When AlInPBr (Pm) (4 + 4 superlattice) is calculated with PBEsol, the mean distance from In to its 4 nearest neighbours is 2.734 Å and the mean distance from Al to its 4 nearest neighbours is 2.536 Å. When AlInGa2Sb4 (Pc) (2 + 2 superlattice) is calculated with PBEsol, the mean distance from In to its 4 nearest neighbours is 2.795 Å and the mean distance from Al to its 4 nearest neighbours is 2.651 Å. We ran r2SCAN on Ag2AlInTe4 (P222_1) (2 + 2 superlattice) and found that its mean distance from In to its 4 nearest neighbours is 2.810 Å. When Ga2AlInP4 (P2221) (2 + 2 superlattice) is calculated with PBE, the mean distance from In to its 4 nearest neighbours is 2.542 Å. When InGaAlAs2Sb (Pmn2_1) (2 + 2 superlattice) is calculated with PBE, the mean distance from In to its 4 nearest neighbours is 2.702 Å.